Computed values

When WS₂ (2H polytype, P63/mmc) containing 5.7×10²⁰ As atoms per cm³ on 1.56% of its S lattice sites (layered crystal in bulk form, neutral dopant superlattice, r2SCAN+rVV10 cell parameters of the undoped host, SOC excluded) is calculated with HSE06 on r²SCAN+rVV10 geometries (remark: this method missed its lab check), the calculated Δ(E_C − E_V) on doping for the host-like band edges is -0.098 eV.
We ran TASK on r²SCAN geometries on SnO2 (P42/mnm) with Si on 6.25% of the Sn sites (1.7×10²¹ cm⁻³) (periodic array of neutral dopants, at the undoped r2SCAN lattice, no spin-orbit coupling) (remark: the same calculation in HSE06 missed its lab check) and found that its calculated Δ(E_C − E_V) on doping for the host-like band edges is -0.275 eV.
When Ge-doped Si (Fd-3m, 9.2×10²⁰ cm⁻³, 1.85 at.% substitutional Ge) (neutral dopants arranged periodically, fixed undoped r2SCAN cell, without spin-orbit interaction) is calculated with r²SCAN (remark: the same calculation in HSE06 missed its lab check), the calculated Δ(E_C − E_V) on doping for the host-like band edges is -0.006 eV.
When SiGe (F-43m) at a substitutional B doping level of 8.7×10²⁰ cm⁻³ (Si-site dopant fraction x = 3.7%) (non-SOC calculation, ordered alloy host at its undoped r2SCAN lattice constants, periodic neutral impurity array) is calculated with LAK on r²SCAN geometries (remark: the same calculation in HSE06 missed its lab check), the calculated Δ(E_C − E_V) on doping for the host-like band edges is -0.017 eV.
We ran r²SCAN on SnO2 (P42/mnm) with Ta on 4.17% of the Sn sites (1.1×10²¹ cm⁻³) (periodic array of neutral dopants, at the undoped r2SCAN lattice, no spin-orbit coupling) (remark: the same calculation in HSE06 missed its lab check) and found that its calculated Δ(E_C − E_V) on doping for the host-like band edges is 0.119 eV.
We ran HSE06 on r²SCAN geometries on ZnO (P63mc) with Si on 6.25% of the Zn sites (2.6×10²¹ cm⁻³) (periodic array of neutral dopants, at the undoped r2SCAN lattice, no spin-orbit coupling) (remark: this method missed its lab check) and found that its calculated Δ(E_C − E_V) on doping for the host-like band edges is -0.627 eV.
When rhombohedral InGaZnO₄ (R3m) with Ta substituting for 25% of the Ga (3.1×10²¹ dopants per cm³) (crystal with separate Ga and Zn layers, neutral dopants in a periodic supercell, undoped r2SCAN lattice parameters, without SOC) is calculated with HSE06 on r²SCAN geometries (remark: this method missed its lab check; dopant states pin the Fermi level, so the carrier count is an estimate), the calculated Δ(E_C − E_V) on doping for the host-like band edges is -0.198 eV.
We ran HSE06 on r²SCAN geometries on 3C-SiC (F-43m) with B on 3.12% of the Si sites (1.5×10²¹ cm⁻³) (periodic array of neutral dopants, at the undoped r2SCAN lattice, no spin-orbit coupling) (remark: this method missed its lab check) and found that its calculated Δ(E_C − E_V) on doping for the host-like band edges is -0.058 eV.
We ran TASK on r²SCAN geometries on hexagonal GaN (P63mc) in which Zn substitutes for 2.08% of the Ga (dopant concentration 9.2×10²⁰ cm⁻³) (neutral dopants arranged periodically, fixed undoped r2SCAN cell, without spin-orbit interaction) (remark: the same calculation in HSE06 missed its lab check) and found that its calculated Δ(E_C − E_V) on doping for the host-like band edges is -0.061 eV.
We ran TASK on r²SCAN geometries on B-doped Ge (Fd-3m, 3.12 at.% substitutional B, 1.4×10²¹ cm⁻³) (neutral dopants in a periodic supercell, undoped r2SCAN lattice parameters, without SOC, CBM taken at L) (remark: the same calculation in HSE06 missed its lab check; the band edge that is followed isn't the host's outermost in this method) and found that its calculated Δ(E_C − E_V) on doping for the host-like band edges is -0.079 eV.
We ran LAK on r²SCAN geometries on C-doped Ge (Fd-3m, 6.8×10²⁰ cm⁻³, 1.56 at.% substitutional C) (neutral dopants in a periodic supercell, undoped r2SCAN lattice parameters, without SOC, CBM taken at L) (remark: the same calculation in HSE06 missed its lab check; other states lie between the host-like edges) and found that its calculated Δ(E_C − E_V) on doping for the host-like band edges is -0.075 eV.
When InGaZnO4 (R3m) with Ca on 11.1% of the Zn sites (1.4×10²¹ cm⁻³) (crystal with Ga and Zn in separate layers, periodic array of neutral dopants, at the undoped r2SCAN lattice, no spin-orbit coupling) is calculated with LAK on r²SCAN geometries (remark: the same calculation in HSE06 missed its lab check), the calculated Δ(E_C − E_V) on doping for the host-like band edges is 0.153 eV.
When ZnO (P63mc) at a doping level of 2.6×10²¹ cm⁻³ (6.25% substitution of Zn by Sr) (neutral dopants arranged periodically, fixed undoped r2SCAN cell, without spin-orbit interaction) is calculated with r²SCAN (remark: the same calculation in HSE06 missed its lab check), the calculated Δ(E_C − E_V) on doping for the host-like band edges is 0.110 eV.
We ran LAK on r²SCAN geometries on ZnO (P63mc) at a doping level of 2.6×10²¹ cm⁻³ (6.25% substitution of Zn by La) (neutral dopants arranged periodically, fixed undoped r2SCAN cell, without spin-orbit interaction) (remark: the same calculation in HSE06 missed its lab check) and found that its calculated Δ(E_C − E_V) on doping for the host-like band edges is 0.044 eV.
We ran r²SCAN on hexagonal ZnO (P63mc) in which Sb substitutes for 1.39% of the Zn (dopant concentration 5.9×10²⁰ cm⁻³) (periodic dopant array, charge state q = 0, cell fixed to the undoped r2SCAN lattice, local symmetry 3m, no SOC) (remark: the same calculation in HSE06 missed its lab check; another form is close in energy, and other methods may prefer it) and found that its calculated Δ(E_C − E_V) on doping for the host-like band edges is 0.327 eV.
We ran TASK on r²SCAN+rVV10 geometries on 2H-WS2 (P63/mmc) with V on 2% of the W sites (3.7×10²⁰ cm⁻³) (bulk layered crystal, periodic array of neutral dopants, at the undoped r2SCAN+rVV10 lattice, no spin-orbit coupling) (remark: the same calculation in HSE06 missed its lab check) and found that its calculated Δ(E_C − E_V) on doping for the host-like band edges is -0.040 eV.